Simulation summary

Experimentally, Pd (Fm-3m) has a C44 of 71.7 GPa (single crystal), a Poisson's ratio of 0.39 (fcc), a longitudinal speed of sound of 4540 m/s (fcc, 293 K), a transverse speed of sound of 1932 m/s (polycrystal, 293 K) and a Debye temperature of 275 K. When Pd (Fm-3m) is calculated with AM05, the c44 is 80.96 GPa, the Voigt-Reuss-Hill Poisson ratio ν_VRH is 0.377, the longitudinal sound speed in the polycrystalline material is 4.815 km/s, the aggregate shear-wave velocity V_S is 2.142 km/s and the θ_D from the mean sound velocity is 294.9 K.

When a freestanding sheet of GeBiSbTe4 is calculated with DFT-HSE06, the theoretical E_gap is 1.22 eV.

We ran DFT-PBEsol on hcp Cu (P63/mmc) (+1% biaxial strain in the (11-20) plane) and found that its lowest optical phonon frequency at Γ (imaginary shown as negative) is 103.7 cm^-1.

We ran HSE06@PBE on a freestanding sheet of InSe and found that its CBM depth below vacuum is 4.04 eV.

When CaIn2 (P63/mmc) ((10-10)-plane biaxial strain: +1%) is calculated with DFT-PBE, the average DOS within approximately ±0.2 eV of the Fermi level is 0.168 states/eV per atom.

When ordered BaZr0.5Ti0.5O3 (P4mm) is calculated with PET-OMAD-S (machine-learned potential) (remark: without LO-TO splitting), the ω_max(Γ) is 740 cm^-1.

When K2BiNbO6 (P4/mmm) is calculated with SevenNet-0 (machine-learned potential), the atomic volume is 14.4 A^3/atom.

When Pb2ZrTiO6 (Pmm2) (-1.5% biaxial strain in the (001) plane) is calculated with rev-vdW-DF2 (remark: doubtful), the conduction-band effective mass is 1.09 m₀.

We ran DFT-PBE on Nb3TiN4 (P-6m2) (-3% biaxial strain in the (0001) plane) and found that its theoretical E_gap is 0.00 eV.

We ran DFT-PBE on Sn5GeSi2 (Cm) and found that its average DOS within approximately ±0.2 eV of the Fermi level is 0.048 states/eV per atom.

When Sn2SiGe3 (P3m1) (+1% biaxial strain in the (0001) plane) is calculated with GFN1-xTB (tight binding), the strain-induced change in total energy is 1.755 meV atom⁻¹ and the mean in-plane normal stress in the tension-positive convention is 1.084 GPa.

When TiSn2SiO8 (P3m1) (under 1 GPa pressure) is calculated with DFT-PBEsol, the length of lattice vector a is 5.854 angstrom, the length of lattice vector c is 9.736 angstrom, the ρ is 2.537 g/cc, the average distance from each atom to its closest neighbor is 1.732 angstrom, the minimum first-shell distance around Ti is 1.769 angstrom and the longest Ti bond length in the first coordination shell is 1.799 angstrom.